DFT results

At the harmonic transition-state theory on RPBE//rev-vdW-DF2 level, the reaction Ru(C6H6)(chd)* → Ru(chd)* + C6H6* on Ru(10-15) (chd: 1,3-cyclohexadiene) (remark: no saddle, as the path falls straight to the products) shows a 200 °C forward rate constant, log10(k/s⁻¹) of 13.0, a 300 °C forward rate constant, log10(k/s⁻¹) of 13.1, a 400 °C forward rate constant, log10(k/s⁻¹) of 13.1, a log10(k_rev/s⁻¹) at 300 °C, per site at unit coverages of -6.1 and a log10 of the reaction probability per gas-surface collision at 300 °C of 0.0.

At the harmonic transition-state theory on r2SCAN+rVV10//rev-vdW-DF2 level, the reaction Rh(C2H4)2(Cp)* → Rh(C2H4)(Cp)* + C2H4* on Rh(111) precovered with 1.9 (Cp) per nm² (1.57 nm² cell) (remark: the same calculation in rev-vdW-DF2 missed its lab check on clean surfaces' barriers; only an estimate, as no saddle converged; the slab's lower magnetic state isn't used; may be too fast, as any rise to the separated fragments isn't counted) shows a 200 °C forward rate constant, log10(k/s⁻¹) of 2.5, a 300 °C forward rate constant, log10(k/s⁻¹) of 4.7 and a 400 °C forward rate constant, log10(k/s⁻¹) of 6.2.

According to harmonic transition-state theory on optB88-vdW//rev-vdW-DF2, the dissociation of adsorbed acac into adsorbed CH3C(O)CHC(CH2)O and H on Mo(111) (acac: acetylacetonate) (remark: the same calculation in rev-vdW-DF2 missed its lab check on barriers) has a 200 °C forward rate constant, log10(k/s⁻¹) of 9.4, a 300 °C forward rate constant, log10(k/s⁻¹) of 10.0, a 400 °C forward rate constant, log10(k/s⁻¹) of 10.3 and a log10(k_rev/s⁻¹) at 300 °C, per site at unit coverages of 5.5.